| formula | symmetry | case | theory | remark | result |
|---|---|---|---|---|---|
| YNb₃Fe₈ | P3m1, no. 156 | neutral iron monovacancy (next to 6 Fe, 3 Nb and 3 Y), 36-atom cell, from the pure elements | r²SCAN+rVV10 | doubtful: it includes the strain energy of another functional's geometry | defect formation energy 2.16 eV |
| YPt₅Pd₂ | Pbam, no. 55 | - | vdW-DF-cx | - | density of states N(E) averaged over approximately EF ± 0.4 eV 1.074 states/eV per atom |
| SnSiTe₃ | P-1, no. 2 | antimony atom occupying a tin lattice site, 1 in 6 | HSE | doubtful: it includes the strain energy of another functional's geometry | substitution energy 0.67 eV |
| MnAl | Pm-3m, no. 221 | beryllium atom occupying an aluminum lattice site, 1 in 16 | r²SCAN-L | doubtful: it includes the strain energy of another functional's geometry | substitution energy 0.46 eV |
| CaC₆ | P6₃/mmc, no. 194 | - | HSE | - | formation enthalpy -0.07 eV/atom |
| CaGeN | P4/nmm, no. 129 | neutral calcium monovacancy, 24-atom cell, from the pure elements | GGA-PBEsol | - | defect formation energy 3.93 eV |
| InMnI3 | C2/m | (001) surface, 10.6 Å film | optB88-vdW | not the ground state; doubtful: it includes the strain energy of another functional's geometry | specific surface energy 0.17 J m⁻² |
| In3Ga2AsSb4 | Imm2 | (100) surface, 8.9 Å film | r²SCAN | - | E_vac − E_VBM 4.75 eV |